Computed values

Compound & Space group & Method & Volume per atom [Å^3/atom] \\
\hline
MgLaPdAg & R3m & r²SCAN & 23 \\
CaFeC & P4/nmm & BEEF-vdW & 16 \\
GaAl5P6 & P-4m2 & GFN1-xTB (tight binding) & 22 \\
Mg$_2$ZnO$_3$ & P3m1 & rigid-ion Morse (force field) & 12 \\